Compound  System  Functional  Remark  Result
a-InGaZnO4 (6.9 OH/nm²)  Ga atom (in CH4GaO; bonded to C and O, and to 2 O of the surface) of the adsorbed product of the step O-GaMe2* + H2O → O-GaMe(OH)* + CH4 (earlier: GaMe3 binds at O-H and loses Me as CH4), θ = 0.86 nm⁻²  r2SCAN ΔSCF on r2SCAN+rVV10 geometries  not checked against measurements; one small patch, and a learned potential made the glass; the surface is metastable, as it has a lower form; the product may have lower forms  Ga 2p3/2 core-level shift (CLS) from gallium coordinated to 3 C in an isolated GaMe3 molecule -0.72 eV; initial-state part of the Ga 2p3/2 shift (relative to Ga bonded to 3 C in gaseous GaMe3) 0.08 eV; final-state (screening) part of the Ga 2p3/2 shift (relative to Ga bonded to 3 C in gaseous GaMe3) -0.80 eV
β-phase Ga2O3 (010) facet with a hydroxyl layer of 5.8 terminally bound and 5.8 bridge-bonded OH per nm²  surface Ga atom (bonded to 6 O; 3.2 Å below the surface's top heavy atom; one of 4 alike)  r2SCAN ΔSCF on r2SCAN+rVV10 geometries  its lab check passed, but had no case like this  gallium 2p3/2 core-electron binding energy shift (ΔCEBE) from the same level in the substrate 0.00 eV; Ga 2p3/2 initial-state shift vs. the substrate line -0.12 eV; relaxation contribution to the Ga 2p3/2 chemical shift with respect to the substrate peak 0.12 eV
clean GaN(10-10)  surface Ga atom (bonded to 3 N, and to N of the adsorbate; 0.1 Å below the adsorbate-free surface's top heavy atom) beside reacted SiMe3(NMe2) (split into C4H12NSi (on Ga and N) and CH3 (on Ga)), θ = 1.01 nm⁻²  r2SCAN ΔSCF on r2SCAN+rVV10 geometries  its lab check passed, but had no case like this; other products may be lower  gallium 2p3/2 core-electron binding energy shift (ΔCEBE) from the same level in the substrate 0.18 eV; Ga 2p3/2 initial-state shift vs. the substrate line 0.08 eV; relaxation contribution to the Ga 2p3/2 chemical shift with respect to the substrate peak 0.10 eV
clean GaAs(110)  Ga atom (in C2H6Ga; bonded to 2 C, and to As of the surface) of reacted GaMe3 (split into C2H6Ga (on As) and CH3 (on Ga)), θ = 0.74 nm⁻²  r2SCAN ΔSCF on r2SCAN+rVV10 geometries  not checked against measurements; other products may be lower  Ga 2p3/2 core-level shift (CLS) from gallium coordinated to 3 C in an isolated GaMe3 molecule -0.76 eV; initial-state part of the Ga 2p3/2 shift (relative to Ga bonded to 3 C in gaseous GaMe3) 1.49 eV; final-state (screening) part of the Ga 2p3/2 shift (relative to Ga bonded to 3 C in gaseous GaMe3) -2.25 eV